Calculated properties

| Crystal | Symmetry | System | Theory | Remark | Result |
|---|---|---|---|---|---|
| BiIrO<sub>4</sub>(100) slab | P2<sub>1</sub>/c, monoclinic | - | r2SCAN meta-GGA | - | work function 4.9 eV |
| Co<sub>3</sub>Ga<sub>2</sub>Ge | Cmmm, orthorhombic | - | r2SCAN meta-GGA | - | calculated band gap 0.0 eV |
| CuAlSeS | Cc, monoclinic | - | r²SCAN+rVV10 | - | density 4.25 g/cm³; energy above competing phases 5 meV/atom; cohesive energy 4.26 eV/atom |
| Y<sub>3</sub>Au<sub>3</sub>Sb<sub>4</sub> | I-43d, cubic | - | r²SCAN+rVV10 | - | magnetic moment 0.0 μB per atom |
| In3Si23 | Pm-3n | - | r²SCAN, from the optical spectrum | - | plasma energy of the free electrons 2.32 eV |
| LuCuO3 | Pnma | - | phonons at Γ and the response to a field (r²SCAN+U) | - | static permittivity, as AMSET was given it 16.5; polar phonon's effective energy 44 meV |
| Zn<sub>3</sub>Al<sub>2</sub>S<sub>6</sub> | Cm, monoclinic | - | HSE06 hybrid DFT | - | calculated band gap 3.7 eV |
| Mg2NbN3 | C2/m | - | HSE06 hybrid DFT | - | magnetic moment 0.0 μB per atom |
| InTa<sub>2</sub>Se<sub>4</sub> | Imm2, orthorhombic | - | r²SCAN+rVV10, from the Fermi surface | - | mean plasma frequency 2.16 eV |
| cubic spinel CuIn<sub>5</sub>S<sub>8</sub> | - | - | HSE06 hybrid DFT | - | magnetic moment 0.0 μB per atom |
| In3AlN4 | Cm | - | r2SCAN meta-GGA | - | formation energy -0.4 eV per atom |
| Gd<sub>3</sub>GaS<sub>6</sub> | Cmc2<sub>1</sub>, orthorhombic | - | r²SCAN, with HSE06's ε∞ | - | static dielectric constant 13 |
| ScRuB<sub>4</sub> | Cmmm, orthorhombic | - | r2SCAN meta-GGA | - | formation energy -0.7 eV per atom |
| Mg2VN3 | Cmc21 | - | r2SCAN meta-GGA | - | electron effective mass 1.46 electron masses |
| Cu<sub>2</sub>SiTe<sub>2</sub>S | Cmc2<sub>1</sub>, orthorhombic | temperature: 300, mass of: S, mass: 79.0 | Boltzmann equation in r²SCAN, with S's mass set to 79 | - | share of the lattice thermal conductivity that is tunnelling between modes at 300 K by the Boltzmann equation in r2SCAN, with one element's mass changed 2.11 %; share of the heat-carrying phonons' scattering that is by four-phonon collisions at 300 K by the Boltzmann equation in r2SCAN, with one element's mass changed 11.1 %; free path beyond which half of the heat is carried at 300 K by the Boltzmann equation in r2SCAN, with one element's mass changed 105.8 nm; lattice thermal conductivity along a at 300 K by the Boltzmann equation in r2SCAN, with one element's mass changed 4.23 W/(m K); lattice thermal conductivity along b at 300 K by the Boltzmann equation in r2SCAN, with one element's mass changed 4.39 W/(m K); lattice thermal conductivity along c at 300 K by the Boltzmann equation in r2SCAN, with one element's mass changed 4.59 W/(m K) |
| Na<sub>2</sub>PdS<sub>2</sub> | Cmc2<sub>1</sub>, orthorhombic | - | Boltzmann equation in r²SCAN+rVV10 | - | share of the lattice thermal conductivity that is tunnelling between modes at 300 K by the Boltzmann equation in r2SCAN 6.00 %; ratio of the best direction's lattice thermal conductivity to the worst's at 300 K by the Boltzmann equation in r2SCAN 4.86; lattice thermal conductivity in its worst direction at 300 K by the Boltzmann equation in r2SCAN 1.24 W/(m K); mean width of the phonons, as a share of their frequency, at 300 K by the Boltzmann equation in r2SCAN 3.00 %; mean lattice thermal conductivity in r2SCAN with dispersion forces at 300 K 2.87 W/(m K) |
| Tc2Al | I4/mmm | - | r²SCAN, for the best-conducting or the mean polarisation | above a zero of ε1 at 0.80 eV that is too damped to count | energy of the lowest plasmon for the best-conducting or the mean polarisation 18.86 eV |
| CeOs<sub>2</sub>Si<sub>2</sub> | I4/mmm, tetragonal | - | DFT (PBEsol) | - | volume 17 Å³ per atom |
| LiNbO2 | P63/mmc | - | HSE06 hybrid DFT | - | magnetic moment 0.0 μB per atom |
| Rh<sub>3</sub>ZnAl<sub>2</sub> | P4/mmm, tetragonal | - | r2SCAN meta-GGA | - | volume 13 Å³ per atom |
| Cd<sub>2</sub>Ge<sub>2</sub>AsP<sub>3</sub> | C2, monoclinic | - | r²SCAN+rVV10 | - | formation energy -0.1 eV per atom |
| TiS | P-6m2 | (20-21) surface | r2SCAN meta-GGA | - | surface energy 1.7 J/m² |
| In<sub>2</sub>SbP | R3m, rhombohedral | - | r2SCAN meta-GGA | - | formation energy -0.2 eV per atom |
| K<sub>2</sub>ZnTe<sub>2</sub> | Ibam, orthorhombic | - | Boltzmann equation in r²SCAN+rVV10 | - | share of the lattice thermal conductivity that is tunnelling between modes at 300 K by the Boltzmann equation in r2SCAN 8.19 %; ratio of the best direction's lattice thermal conductivity to the worst's at 300 K by the Boltzmann equation in r2SCAN 2.14; lattice thermal conductivity in its worst direction at 300 K by the Boltzmann equation in r2SCAN 0.76 W/(m K); mean width of the phonons, as a share of their frequency, at 300 K by the Boltzmann equation in r2SCAN 3.18 %; mean lattice thermal conductivity at 300 K by the Boltzmann equation in r2SCAN 1.12 W/(m K); mean lattice thermal conductivity in r2SCAN with dispersion forces at 300 K in grains of 20 nm 0.597 W/(m K) |
| Sc<sub>2</sub>Fe<sub>3</sub>Al(11-22) slab | P6<sub>3</sub>/mmc, hexagonal | - | r2SCAN meta-GGA | - | surface energy 1.9 J/m² |
| SrMg<sub>2</sub>N<sub>2</sub> | P-3m1, trigonal | - | HSE06 hybrid DFT | - | lattice thermal conductivity in its best direction at 300 K by the Boltzmann equation in HSE06 12.12 W/(m K) |
| HgCd2Se2S | Cmc21 | - | perturbation theory (r²SCAN) | - | electronic permittivity, as AMSET was given it 7.3 |
| Ra4Bi2O | I4mm | - | HSE06 hybrid DFT | - | calculated band gap 0.9 eV |
| Mg<sub>2</sub>SnSiP<sub>4</sub> | I-4, tetragonal | - | AMSET without the carriers' screening of phonons (r²SCAN's bands fitted to HSE06's, with spin-orbit coupling) | - | mobility with 10¹⁹ electrons per cm³ at 900 K by AMSET 24 cm²/(V s) |
| Bi<sub>4</sub>Si<sub>3</sub>O<sub>12</sub> | I-43d, cubic | gap: HSE06 | the Bethe-Salpeter equation (on r²SCAN's bands) | - | binding energy of the lowest singlet exciton by the Bethe-Salpeter equation 0.677 eV; separation of the lowest singlet from the first that isn't dark 6 meV; height of the lowest singlet exciton above the lowest triplet 258.9 meV |
| Nb<sub>8</sub>Tc(211) slab | I4/mmm, tetragonal | - | r2SCAN meta-GGA | - | surface energy 2.6 J/m² |
| Ba<sub>2</sub>CaTeO<sub>6</sub> | Fm-3m, cubic | - | DD-r²SCANH with spin-orbit coupling | - | calculated band gap 6.8 eV |